formula & symmetry & system & theory & remark & result \\
\hline
BaNi2V2O8 & R-3 & - & TPSS & - & mean electron mass 4.68 m_e \\
Mg2AsCl & R3m & in the Mg2PCl lattice & MACE-MPA-0 (machine-learned potential) & without LO-TO splitting & top optical phonon 374 cm-1 \\
ordered Sc0.5Al0.5N & P3m1 & - & LDA & - & computed band gap 3.17 eV \\
Hf4VCN4 & R3m & - & PBE & doubtful: it includes the strain energy of another functional's geometry & energy of formation -1.55 eV/atom \\
Cd2MgSeTe2 & P3m1 & - & PBE & - & computed smallest direct gap 0.496 eV \\
LaMnSbO6 & P-31c & - & r²SCAN & - & net moment 0.33 μB/atom \\
Hf5SiN8 & I-4 & at p = 4 GPa & PBE & - & change in volume -3.136 % \\
TaPtSe4 & P2/m & at 1 GPa & r²SCAN+rVV10 & - & density of states within about 0.2 eV of the Fermi level 0.528 states/eV per atom \\
Ni2GaGe3 & C2221 & - & PBE & - & volume 15.0 Å³/atom \\
ordered Sn0.4Si0.1Ge0.5 & Imm2 & - & MACE-MPA-0 (machine-learned potential) & - & energy of formation 0.07 eV/atom \\
TaWCN & R3m & - & PET-MAD-S 1.6 (machine-learned potential) & without LO-TO splitting & top optical phonon 727 cm-1 \\
ordered Zr0.5Ti0.5Si & Pmn2_1 & (010) biaxial strain, ε = +1% & PET-OMat-S (machine-learned potential) & - & volume 16.6 Å³/atom \\